formula & space group & method & enthalpy of mixing ΔH$_{mix}$ from the P$\bar{6}$m2 end members BaCaAs$_{2}$ and BaCaP$_{2}$ [meV per atom] \\
\hline
trigonal ordered Ba$_{0.5}$Ca$_{0.5}$As$_{0.5}$P$_{0.5}$ & P3m1 & HSE12 & 9.245 \\